First-principles data

Task: estimate the HSE06, on the structure from r2SCAN+rVV10, of the electrons alone, at long wavelengths result for CSe2 (carbon diselenide) (I-42d).
Answer: HSE06 birefringence 0.058 and n (HSE06) 2.736